Q: What does rev-vdW-DF2 give for Mn1 P1 S3 (space group C2/m) (ε<sub>biax</sub> = +1.6% in the (001) plane)?
A: The longest distance from P to its first shell of neighbours is 2.202 Å and the strain normal to the (001) plane is -0.598 %.

Task: estimate the PET-OMAD-S (machine-learned potential) result for ZrNiGe2 (space group Pmn21) (+0.5% biaxial strain in the (001) plane).
Answer: energy relative to the unstrained cell 0.634 meV/atom and mean in-plane stress, positive in tension 1.283 GPa

Task: estimate the DFT (PBE) result for MgHfAs2 (space group I-42d).
Answer: elastic constant C33 63.55 GPa, elastic constant C44 15.36 GPa, Poisson's ratio (Hill average) 0.392, longitudinal speed of sound in a polycrystal 3.650 km/s, transverse speed of sound in a polycrystal 1.537 km/s and elastic Debye temperature 170.5 K

Q: What does DFT (r2SCAN) give for Ag1 K1 O1 (space group R3m)?
A: The density of states within about 0.4 eV of the Fermi level is 0.247 states/eV per atom.

Q: What does DFT (LDA) give for FeCo2Ni (space group P4/mmm)?
A: The magnetic moment is 1.6 μB/atom.

As measured, GaSb (F-43m) has a = 6.096 Å (zincblende, 298 K).
Task: estimate the DFT (r2SCAN) result for zinc-blende GaSb (space group F-43m).
Answer: mean distance to the nearest neighbour 2.657 Å, lattice constant a 6.137 Å and mean distance from the Sb site to its 4 nearest neighbours 2.657 Å

Task: estimate the CHGNet 0.3.0 (machine-learned potential) result for Cr1 Mo1 Si2 (space group P2<sub>1</sub>) (ε<sub>biax</sub> = -0.8% in the (100) plane).
Answer: volume 13 Å³/atom

Task: estimate the Tersoff (force field) result for a sheet of BN.
Answer: lowest optical phonon at the zone centre (negative if imaginary) 882.6 cm⁻¹